DFT-r2SCAN run on BiYSrBaO6 [No. 16] finished: electrons per atom (filled shells, Bi 6p) = 1.1, band centre from the valence band top (filled shells, Bi 6p) = -3.55 eV, electrons per atom (filled shells, O 2p) = 5.1, band centre from the valence band top (filled shells, O 2p) = -1.39 eV
DFT-r2SCAN run on UTeS [No. 62] finished: electrons per atom (filled shells, U 6d) = 2.4, electrons per atom (filled shells, U 5f) = 2.9, band centre from the Fermi level (filled shells, U 5f) = -1.15 eV, electrons per atom (filled shells, Te 5s) = 1.6, band centre from the Fermi level (filled shells, Te 5s) = -11.17 eV, electrons per atom (filled shells, Te 5p) = 4.2
r²SCAN+rVV10 run on C5H18Cl3N5O3RuS [P21] finished: electrons per atom (filled shells, N 2p) = 4.0, band centre from the valence band top (filled shells, N 2p) = -6.16 eV, electrons per atom (filled shells, H 1s) = 0.5, band centre from the valence band top (filled shells, H 1s) = -7.19 eV, electrons per atom (filled shells, S 3p) = 2.4, band centre from the valence band top (filled shells, S 3p) = -6.84 eV
r²SCAN+U run on indium vanadium fluoride In2VF4 [No. 139] finished: electrons per atom (filled shells, F 2p) = 5.6, band centre from the valence band top (filled shells, F 2p) = -6.09 eV